Simulation summary

cubic BN in No. 216, chromium atom occupying a boron lattice site, charge state 0, total spin 3/2, approximate point group C2v / PBEsol on HSE06 geometries / total spin population on the B atoms 0.26 electrons / total spin population on the Cr atoms 2.48 electrons / total spin population on the N atoms 0.26 electrons